Simulation summary

Crystal & System & Theory & Remark & Number of the slab's bonds left broken \\
\hline
adsorbate-free W(100) & one impact of a neutral 25 eV He atom, incident along the normal, on a line that passes 1.87 Å from W at the top and 0.60 Å from W 1.5 Å below the top, slab at 0 K & r²SCAN molecular dynamics & not checked against measurements; one trajectory, not a mean & 0.00 \\
monoclinic-phase HfO$_2$(-111) without adsorbates & one impact of a neutral 25 eV Ar atom, incident along the normal, on a line that passes 0.83 Å from O 1.0 Å below the top and 1.46 Å from Hf 1.5 Å below the top, slab at 0 K & r²SCAN molecular dynamics & not checked against measurements; one trajectory, not a mean & 0.00 \\
adsorbate-free Pt(111) & one impact of a neutral 6.8 eV Xe atom, target at 0 K, bombarded at 45° to the normal, line of incidence 0.44 and 1.89 Å from two Pt atoms in the top surface plane & r²SCAN molecular dynamics & not checked against measurements; one trajectory, not a mean & 0.00 \\
graphite(0001) & one impact of a neutral 5 eV Ar atom, incident at 60° from the normal, on a line that passes 1.74 Å from C at the top and 1.03 Å from C at the top, slab at 0 K & PBEsol molecular dynamics & not checked against measurements; one trajectory, not a mean & 0.00 \\
Cl-passivated 2×1 Si(100) surface with each dimer atom capped by a single Cl & one impact of a neutral 50 eV Ar atom, incident at 75° from the normal, on a line that passes 0.97 Å from Cl 1.9 Å above the top and 0.70 Å from Cl 1.9 Å above the top, slab at 0 K & r²SCAN molecular dynamics & not checked against measurements; a longer run might end differently; one trajectory, not a mean & 0.00 \\